Computed values

PBEsol gives Sc2SnTeSe4 in P1 (remark: doubtful) an electron effective mass of 0.75 m_0. PBEsol gives Cd7BeS6Se2 in P3m1 (under biaxial strain of +2% in the (11-20) plane) an electron effective mass of 0.12 m_0.